Computed values

## FeHfO12S3 (space group Cc, #9)
r²SCAN+U results
electron effective mass m*: 11.00 mₑ

## O6Rh2U (space group P42/mnm, #136)
r2SCAN meta-GGA results
electron effective mass m*: 22.00 mₑ

## LiMgPS4 (space group I-4, #82)
r2SCAN meta-GGA results
electron effective mass m*: 0.92 mₑ

## F5MgNi (space group P21/c, #14)
r²SCAN+U results
electron effective mass m*: 11.00 mₑ

## ClMnSbSe2 (space group C2/m, #12)
r²SCAN+rVV10 results
electron effective mass m*: 0.39 mₑ

## C9H16B10O (space group P-1, #2)
r²SCAN+rVV10 results
electron effective mass m*: 9.30 mₑ

## rutile GeO2
r2SCAN meta-GGA results
electron effective mass m*: 0.27 mₑ

## KO4SeTl (space group Cmcm, #63)
r2SCAN meta-GGA results
electron effective mass m*: 1.10 mₑ

## LuYV2O8 (space group I-4m2)
r2SCAN meta-GGA results
electron effective mass m*: 1.20 mₑ

## C5H7BrO2 (space group P212121, #19)
r²SCAN+rVV10 results
electron effective mass m*: 8.60 mₑ

## KMnCrCl5 (space group C2/c)
r²SCAN+U+rVV10 results
electron effective mass m*: 3.50 mₑ

## Cl2Cs2F4Ti (space group C2/m, #12)
r²SCAN+rVV10 results
electron effective mass m*: 32.00 mₑ

## CdI2-type Se2Sn
r²SCAN+rVV10 results
electron effective mass m*: 0.35 mₑ
expt.: electron mass 0.4 m_e (single crystal, effective mass, n-type, uncertainty 0.2)

## Na2NpPb3Se6 (space group C2/m, #12)
r²SCAN+rVV10 results
electron effective mass m*: 6.10 mₑ

## Ba4S3Se (space group Cmmm, #65)
r²SCAN+rVV10 results
electron effective mass m*: 0.44 mₑ

## CaCo2O8P2 (space group C2/c, #15)
r²SCAN+U results
electron effective mass m*: 19.00 mₑ

## C10H13NO5Rh (space group P-1)
r²SCAN+rVV10 results
electron effective mass m*: 7.00 mₑ

## IrMgO6Y2 (space group R3, #146)
r2SCAN meta-GGA results
electron effective mass m*: 8.60 mₑ

## Ba4Cd3Nd2Se10 (space group Cmc21, #36)
r²SCAN+rVV10 results
electron effective mass m*: 0.49 mₑ

## Br2CaIK (space group Cmcm, #63)
r²SCAN+rVV10 results
electron effective mass m*: 0.85 mₑ

## OSb2Sr2Zn2 (space group P63/mmc, #194)
r2SCAN meta-GGA results
electron effective mass m*: 0.27 mₑ

## RbTlFe2I8 (space group C2/m)
r²SCAN+U+rVV10 results
electron effective mass m*: 11.00 mₑ

## TlGdSiSe4 (space group P21)
r²SCAN+rVV10 results
electron effective mass m*: 4.00 mₑ

## BaCuLaSSeTe (space group Pnma, #62)
r²SCAN+rVV10 results
electron effective mass m*: 0.68 mₑ